compound & space group & system & theory & result \\
\hline
NbWSi4 & - & (010) film, about 12 Å thick ({001} on the underlying tetragonal axes), with As for the outermost Si & PBE & mean distance to the nearest neighbour 2.627 Å; height between the outermost atoms 10.93 Å; distance from a replaced site to the nearest atom of the rest of the film 2.650 Å \\
CuAl2 & Cmmm & (010) surface, 17.4 Å film & PBEsol & mean distance to the nearest neighbour 2.651 Å; distance between the film's outermost nuclei 15.96 Å; shortest distance between two atoms 2.561 Å \\